Task: estimate the r²SCAN+rVV10 result for Pr-doped antipolar orthorhombic Pbca Hf0.5Zr0.5O2 with 6.25% Pr on the cation sites and 1.56% charge-compensating O vacancies on the O sites (fully relaxed Hf15Zr15Pr2O63 supercell, one special quasi-random structure).
Answer: effective coordination number of praseodymium 6.5, average bond length lav of Pr 2.358 Å, effective coordination number of hafnium 6.8, average bond length lav of Hf 2.134 Å, effective coordination number of zirconium 6.7 and average bond length lav of Zr 2.146 Å